DFT results

According to r2SCAN+rVV10, Ge8SnSe7 (space group Pm, no. 6) (middle dopant–dopant configuration) has a minimum distance between the two tin atoms of 4.137 Å.

At the DFT-HSE06 level, the (001) surface of Sc2Se3 (space group Fddd) (22.8 Å film) shows an electron affinity χ of 4.08 eV.

At the HSEsol level, a (010)-oriented surface of ordered AlAs0.6Sb0.4 (space group Cm, no. 8) (8.3-Å-thick slab) shows an E_vac − E_VBM of 5.60 eV.

According to r2SCAN+rVV10, a neutral missing palladium atom (site 1 of 2) in palladium nickel germanide Pd2Ni12Ge7 (space group P-6, no. 174) (simulation box of 42 atoms) has a near-Fermi-level density of states (DOS, window half-width ≈ 0.4 eV) of 0.428 states/eV per atom.

According to r2SCAN+SOC, a 2D form of thallium copper sulfide TlCuS (space group P4/nmm, no. 129) (N = 2 layers) has an E_vac − E_VBM of 3.29 eV.

According to DFT-r2SCAN, a neutral missing fluorine atom (2-fold site) in cesium magnesium thallium fluoride CsMgTlF4 (space group I4mm, no. 107) (pure-element reservoirs, 35-atom supercell) has a formation energy of 5.77 eV.

According to DFT-r2SCAN, double perovskite Ba2YNbO6 has a lattice parameter a of 8.459 Å, a density of 6.063 g/cm³, a mean nearest-neighbor separation of 2.219 Å and a shortest interatomic contact of 1.995 Å. Experimentally, it has a = 8.436 Å and a density of 6.11 g/cm³.

According to TM, the neutral aluminum self-interstitial in indium aluminum telluride In2AlTe4 (space group I-42m, no. 121) (simulation box of 28 atoms) has a near-Fermi-level density of states (DOS, window half-width ≈ 0.4 eV) of 0.200 states/eV per atom.

At the DFT-r2SCAN level, Au substituting for Ni (site 1 of 2) in Zr2Ni2P3 (space group P-1) (1 in 8) shows a lattice parameter a of 3.680 Å, a cell length b of 7.037 Å, a c-axis length of 8.881 Å, an average of the 4 shortest interatomic distances from the doping site of 2.411 Å and a relative variation of the volume per atom of 2.398 %.

According to r2SCAN+rVV10, Ta substituting for Mo in MoPd6Al (space group P4/mmm) (1 in 4) has a near-Fermi-level density of states (DOS, window half-width ≈ 0.4 eV) of 0.455 states/eV per atom, an electron spin polarization in an energy window around EF of 38.78 %, a total spin moment per cell of 3.822 Bohr magnetons and a largest on-site spin moment of 1.202 Bohr magnetons.

According to rMS-RPBEl, iridium replacing tantalum (6-fold site) in tantalum boride Ta3B2 (space group P4/mbm, no. 127) (site fraction 1/18) has a near-Fermi-level density of states (DOS, window half-width ≈ 0.4 eV) of 0.284 states/eV per atom.

According to DFT-HSE06, a (110)-oriented surface of Fe-Ir-Al compound Fe4IrAl5 (space group P4/mmm, no. 123) (8.2-Å-thick slab) has a calculated energy band gap of 0.00 eV.

According to DFT-HSE06, a neutral gold-on-palladium antisite in Pd-Au-Bi compound PdAuBi6 (space group R-3, no. 148) (simulation box of 32 atoms) has a near-Fermi-level density of states (DOS, window half-width ≈ 0.4 eV) of 0.438 states/eV per atom.

At the rMS-RPBEl level, the V-Pt compound V15Pt (space group Pm-3m, no. 221) shows a near-Fermi-level density of states (DOS, window half-width ≈ 0.4 eV) of 1.352 states/eV per atom.

According to OFR2, the La-Ag-Cu-Ni compound La4Ag6CuNi (space group Fmm2, no. 42) (remark: doubtful: it includes the strain energy of another functional's geometry) has an alloy formation enthalpy from the Pmm2 parent compounds La2Ag3Cu and La2Ag3Ni of 0.652 meV/atom.

According to v2-sregTM, a (001)-oriented slab of Ru-Co compound Ru2Co3 (thickness ≈ 13 Å, indexed as {110} in the underlying cubic cell, Ir substituted for the outermost Ru) has a net magnetic moment μ of 1.18 μB per atom.